Computed values

According to DFT-r2SCAN, Cu3MnS4 (Pmn21) has a formation energy of -0.46 eV atom⁻¹.
At the DFT-r2SCAN level, TiAg9 (C2/m) shows a formation energy of 0.04 eV atom⁻¹.